Calculated properties

LDA predicts that an isolated sheet of Mo₄TeSeS₆ (remark: doubtful: it includes the strain energy of another functional's geometry) has a mixing energy relative to isostructural Mo₂SeS₃ and Mo₂TeS₃ sheets of 1.421 meV/atom.